DFT results

According to DD-PBE0 on HSE06 geometries, Ti substituting for Hf in polar orthorhombic hafnium oxide (space group No. 29) (q = +2, S = 1, approximate C1 symmetry) (remark: a lower, rearranged state exists; the electron may be partly the host's own) has a total hafnium spin population of -0.04 electrons, a total oxygen spin population of 2.10 electrons and a total titanium spin population of -0.06 electrons.